DFT results

Q: What does ωB97M-V//ωB97X-D3(BJ) (ωB97X-V for some structures) give for the product complex of the gas-phase ligand exchange WOF4 + Al(CH3)3 → WO(CH3)F3 + Al(CH3)2F (singlet) (remark: not checked against measurements)?
A: The H − H(separated reactants) at 298 K is -189.9 kJ/mol.

Q: What does rev-vdW-DF2 give for the reaction CoCl2* + Al* → AlCl* + CoCl* on the Co(0001) surface (remark: this method missed its lab check; the saddle has no imaginary mode on a rigid slab; the saddle is only one stage's, and another may be higher; DFT didn't follow the whole path)?
A: The barrier height from the separately adsorbed reactants is 0.07 eV.

Task: estimate the HSE06 (partly with r2SCAN force constants) + T-matrix and Boltzmann transport result for Cr on Al's site in α-Al2O3 (R-3c) (neutral, 3 unpaired electrons, averaged over directions) (remark: the same calculation in r2SCAN missed its lab check; leaves out scattering by the defect's spin or reorientation).
Answer: lattice thermal conductivity at 300 K for a defect concentration of 1 × 10¹⁷ cm⁻³ 37.3 W m-1 K-1, 300 K lattice thermal conductivity at a defect density of 1E18 cm-3 37.3 W m-1 K-1, phononic thermal conductivity at 300 K with 1 × 10¹⁹ defects per cubic centimetre 37.1 W m-1 K-1, lattice heat conductivity for 1 × 10²⁰ defects per cubic centimetre at 300 K 35.4 W m-1 K-1 and κ_lat(300 K) at a defect concentration of 1×10²¹ cm⁻³ 27.0 W m-1 K-1

Task: estimate the transition-state theory on rev-vdW-DF2//r2SCAN+rVV10 result for Mo(C6H6)2 adsorbed on Cu2O(100) with 5.6×10¹⁴ cm⁻² bridging OH (copper native oxide model) (surface cell area 1.43 nm², p = 10 Pa) (remark: not checked against measurements; a structure isn't fully relaxed).
Answer: log₁₀ of the equilibrium fractional surface coverage of the undissociated molecule at 250 °C, reactions excluded -6.5

Q: What does PW6B95-D3(BJ)//ωB97X-D3(BJ) give for gaseous Ni(CH3)Cp (remark: the singlet is spin-contaminated, so the true gap may be twice this)?
A: The ΔE(triplet → singlet) is 37.6 kJ/mol.

Q: What does HSE06 on r2SCAN geometries give for an O atom (bonded to 1 In and 2 Zn at 1.92 to 2.05 Å) in non-crystalline In–Ga–Zn oxide with [In]:[Ga]:[Zn] = 2:1:1 (quenched sample no. 5, free of defects) (remark: such values missed their lab check; a learned potential made the glass; the sign means little, as η is near 1)?
A: The ¹⁷O quadrupolar coupling constant C_Q is 4.99 MHz.

Task: estimate the r2SCAN on an unrelaxed geometry taken from a crystal result for gaseous Ta(acac)(OEt)4 (from the crystal with space group P21/c, 4 formula units per primitive cell).
Answer: energy of the S = 1 state relative to the S = 0 state 224 kJ/mol

Task: estimate the HSE06-D3(BJ)//r2SCAN+rVV10 result for the etch step (*N)2SiF2 + HCl(g) → (*N)SiClF2 + *NH (HCl breaking the Si-N back bond; once the site has reacted with 1 HF) on non-crystalline Si3N4 with surface concentrations [NH2] = 4.3 nm⁻² and [NH] = 4.3 nm⁻² (Si site with initial bond lengths Si-F 1.59, 1.61 Å and Si-N 1.73, 1.75 Å, breaking the 1.73 Å bond, 1.16 nm² cell) (remark: one patch of a glass that a learned potential made; one site of one small amorphous model; the surface is metastable, as it has a lower form).
Answer: computed band gap of the thin slab before the reaction step, including surface states 4.71 eV, E_HOMO − E_vac of the slab before reaction -5.53 eV, E_LUMO (slab, before reaction, vs. vacuum) -0.82 eV and computed thin-slab energy gap at the reaction saddle point, taking surface states into account 4.48 eV

Q: What does transition-state theory on rev-vdW-DF2//r2SCAN+rVV10 give for the reaction Ru(tmm)(CO)3 → Ru(tmm)(CO)2* + CO* (Ru(tmm)(CO)3 = tricarbonyl(trimethylenemethane)ruthenium) at a full inhibitor layer of 3-hexyne (bound by hexyne → C6H9* + ½ H2; 3.3 per nm²) on bare Mo(110) (1.54 nm² cell, gas at 10 Pa) (remark: not checked against measurements; from a constrained structure, not a true saddle; with estimated vibrations)?
A: The log10 of the net turnover frequency in s⁻¹ at 150 °C, neglecting competing reactions is -20.4, the log10 of the net turnover frequency in s⁻¹ at 250 °C, neglecting competing reactions is -17.1 and the log10 of the net turnover frequency in s⁻¹ at 350 °C, neglecting competing reactions is -14.8.

Task: estimate the HSE06 on r2SCAN geometries result for an O atom (bonded to 2 In and 2 Zn; to 3 In and 1 Zn without the defect; 3.31 Å from the defect) at an O vacancy holding one H (charge +1; as H on metal; the missing O was bonded to 4 In and 1 Zn; nearest metals Zn at 1.9 Å, In at 2.4 Å, In at 2.6 Å, In at 2.8 Å and In at 2.8 Å) in amorphous InZnO_x (In/Zn = 5/1) (remark: such values missed their lab check; a learned potential made the glass).
Answer: ¹⁷O quadrupolar coupling constant C_Q -2.06 MHz

Q: What does one-shot HSE06 on r2SCAN+rVV10 orbitals and geometries give for a freestanding (001)-oriented Hf0.5Zr0.5O2 thin film 6 cation layers thick, cut from the ferroelectric orthorhombic Pca2_1 phase (polar axis c, Hf and Zr in alternate planes, 1×2 cell, with 2 × (OH⁻ added on the positive face and H⁺ added on the negative face), doped with 1 Ge for Hf per 53 Å² cell, dopants in the middle layers) (remark: not checked against measurements)?
A: The dopant solution energy (source: rutile GeO2, sink: monoclinic HfO2) is 0.700 eV per Ge.

Q: What does HSE06 give for C substituting for O complexed with Ti substituting for Hf in m-HfO2 (charge-state-specific ground-state geometry) (remark: not checked against measurements)?
A: The lowest eigenvalue of the elastic dipole tensor in charge state -2, with the Fermi level at the VBM (positive for lattice expansion) is -3.1 eV, the intermediate principal value of the elastic dipole tensor (positive = expansive) for charge state -2, Fermi level at the VBM is 0.5 eV and the largest principal value of the elastic dipole tensor in charge state -2 with the Fermi level at the VBM (positive for lattice expansion) is 8.0 eV.

Q: What does DD-PBE0 give for interstitial H in amorphous Ga-Zn-O with an Ga/Zn atomic ratio of 2/1 (N = 168 atoms, sample 6) (remark: a learned potential made the glass; the activation energy is too high, to judge by measurements)?
A: The long-range migration barrier from the lowest-energy site, charge state +1 is 1.42 eV.

Task: estimate the r2SCAN-D4//ωB97X-D3(BJ) result for the gas-phase dissociative electron attachment e⁻ + Ir(iPr-amd)(CO) → Ir(CO) + iPr-amd⁻ (iPr-amd: N,N'-diisopropylacetamidinato) (remark: not checked against measurements).
Answer: thermodynamic threshold (T = 0 K) 1.85 eV

Q: What does rev-vdW-DF2//r2SCAN+rVV10 give for the reaction O-H* + InCp → O-In* + CpH (InCp = (cyclopentadienyl)indium) at a full inhibitor layer of (dimethylamino)trimethylsilane (bound by SiMe3(NMe2) + H* → SiC3H9* + C2H7N; 2.8 per nm²) on amorphous SiO2 surface with an OH density of 4.1 nm⁻² (lateral cell area: 1.45 nm²) (remark: not checked against measurements; one patch of a glass that a learned potential made; the slab has a lower form)?
A: The E_TS relative to the separated reactants is 1.22 eV, the energy barrier with respect to the adsorbed state is 1.59 eV, the ΔE_TS, inhibited minus uninhibited surface, each at its best site is 1.19 eV, the final-state energy with products adsorbed, relative to reactants at infinite separation is -0.03 eV and the energy of the separated products relative to the separated reactants is 0.21 eV.

Q: What does PBE0-D3(BJ)//ωB97X-D3(BJ) give for the gas-phase ion-pair formation e⁻ + NiCl2(OMe2) → NiCl(OMe2)⁺ + Cl⁻ + e⁻ (remark: not checked against measurements)?
A: The thermodynamic threshold (T = 0 K) is 7.40 eV.